the reaction CoH(PF3)4* → Co(PF3)4* + H* on Si-terminated CoSi2(111) precovered with 4.0 CH3 per nm², 1.49 nm² cell | rev-vdW-DF2 (remark: this method missed its lab check on clean surfaces' barriers; the saddle has no imaginary mode on a rigid slab) | activation barrier from the adsorbed reactant 0.34 eV | energy of the transition state relative to the gas-phase reactant -0.13 eV | energy of the transition state less that on the clean surface, both relative to the gas -0.46 eV
CaMgSi2O6 glass, reaction Ca-O + H2 → Ca-H + H-O of one molecule with one Ca-O bond, via the lowest-energy TS located among the bonds studied | PBE0-D3(BJ) on r2SCAN+rVV10 geometries (remark: barely checked against measurements; a learned potential made the glass; probably about 0.2 eV too low, to judge by coupled cluster on molecules; the search is unsure in glasses with a metal; the attacked bond doesn't fully break) | activation barrier (from the molecule's lowest state beside the bond) 0.83 eV